Calculated properties

With r2SCAN meta-GGA, we obtain for cesium hexafluorobismuthate [R-3] an electronic permittivity by r2SCAN of 2.22.

With r2SCAN meta-GGA, we obtain for PbBrCl3 [P21/m] an electronic permittivity by r2SCAN of 4.61.

With r2SCAN meta-GGA, we obtain for BeGa2Te4 [I-4] an electronic permittivity by r2SCAN of 8.97.

Calculations on TlAsS2 [R-3m] with r2SCAN meta-GGA yield an electronic permittivity by r2SCAN of 18.93.

With r2SCAN meta-GGA, we obtain for TlCuHfS3 [Cmcm] an electronic permittivity by r2SCAN of 8.73.

Calculations on Na3LuTiO5 [C2/m] with r2SCAN meta-GGA yield an electronic permittivity by r2SCAN of 3.72.

With r2SCAN meta-GGA, we obtain for RbBiO2 [C2/c] an electronic permittivity by r2SCAN of 3.70.

Calculations on CuC4N3 [Fdd2] with r2SCAN meta-GGA yield an electronic permittivity by r2SCAN of 2.84.

With r2SCAN meta-GGA, we obtain for MgZrN2 [I41/amd] an electronic permittivity by r2SCAN of 8.04.

With r2SCAN meta-GGA, we obtain for La2O(CN2)2 [C2/c] an electronic permittivity by r2SCAN of 4.33.

With r2SCAN meta-GGA, we obtain for ordered Ba0.5Sr0.5O [R-3m] an electronic permittivity by r2SCAN of 3.75.

Calculations on SrPb(TeO3)2 [P1] with r2SCAN meta-GGA yield an electronic permittivity by r2SCAN of 3.98.

With r2SCAN meta-GGA, we obtain for Rb2AgAsCl6 [Fm-3m] an electronic permittivity by r2SCAN of 4.27.

With r2SCAN meta-GGA, we obtain for alpha-V2O5 [Pmmn] an electronic permittivity by r2SCAN of 5.01. When it is measured, the electronic permittivity is 4.

Calculations on Sn3SeS2 [Pnma] with r2SCAN meta-GGA yield an electronic permittivity by r2SCAN of 11.85.

With r2SCAN meta-GGA, we obtain for Tl3OCl [P63/mmc] an electronic permittivity by r2SCAN of 6.21.